Calculated properties

formula  symmetry  system  method  remark  result
SiGe  P1  neutral Si vacancy (site 4 of 5), 30-atom cell, Si-rich  GGA-PBE  -  ΔEf 2.64 eV
Na5Li3HfO6  R3  -  HSE  -  theoretical band gap Eg 4.73 eV
GeSb2Se2Te2  -  neutral Te vacancy (3-fold site) in a sheet, 28-atom cell, from the pure elements  DFT-LDA  doubtful: it includes the strain energy of another functional's geometry  ΔEf 1.49 eV
C54-titanium disilicide(010) surface  -  film thickness 4.1 Å  GGA-PBE  -  DOS within ~0.2 eV of EF 0.798 states/eV per atom
In2Ga2AlP5  Cm  -  GGA-PBEsol  doubtful  CBM effective mass 0.11 m_e
HfNbSnS₆  P3m1, trigonal  -  PBE+D3(BJ)  -  lattice parameter a 3.538 Å; cell length c 17.28 Å
Sn2S3Se  Cm  sheet, 2 layers  rev-vdW-DF2  doubtful  conduction band minimum below the vacuum level 5.40 eV
W2CuAl5  P4/mmm  In substituting for Al (next to 6 Al, 2 Cu and 4 W), 1 in 20  GGA-PBEsol  -  lattice parameter a 3.768 Å; cell length c 8.237 Å; mean distance between the dopant and its 12 nearest neighbours 2.801 Å; change in average atomic volume 1.358 %
Sr2PdO3  Immm  (001) surface, 12.7 Å film  rev-vdW-DF2  -  conduction band minimum below the vacuum level 2.83 eV
scheelite-type RbTcO4  I41/a  (001) surface, 9.8 Å film  GGA-PBEsol  -  surface formation energy 0.13 J m⁻²
carbon (C)  Fd3̄m, cubic  (111) surface plane, H-passivated thin film, t = 18.6 Å  HSE06@PBE  -  E_vac − E_VBM 3.98 eV
ScGe₂SbTe₅  P3m1, trigonal  Ga substitutional on Ge (Ga_Ge) (site 2 of 2), sublattice concentration 1/8  rVV10  -  lattice parameter a 4.278 Å; cell length c 17.34 Å; mean distance between the dopant and its 6 nearest neighbours 3.080 Å; change in average atomic volume 0.010 %
Sn₂GeSi₂  Imm2, orthorhombic  -  GGA-PBEsol  -  DOS within ~0.4 eV of EF 0.131 states/eV per atom; GH 34.36 GPa; polycrystalline Young's modulus (Hill) 86.83 GPa; Hill-averaged Poisson ratio 0.263; Vickers hardness predicted by an empirical model 5.189 GPa
HfZr₅N₆  C2/m, monoclinic  neutral Zr-site vacancy (V_Zr) (site 2 of 3), calculated in a cell of 24 atoms  GGA-PBEsol  -  DOS within ~0.4 eV of EF 0.258 states/eV per atom
Sn₂BiSb₃Te₈  Pm, monoclinic  -  MACE-MPA-0 (machine-learned potential)  -  V/N 32.6 A^3/atom
Pt₃Se₄Te₂  P3m1, trigonal  Fe substitutional on Pt (Fe_Pt) (site 3 of 3), sublattice concentration 1/12  rev-vdW-DF2  -  lattice parameter a 3.869 Å; cell length c 15.08 Å; mean distance between the dopant and its 6 nearest neighbours 2.443 Å; change in average atomic volume -0.948 %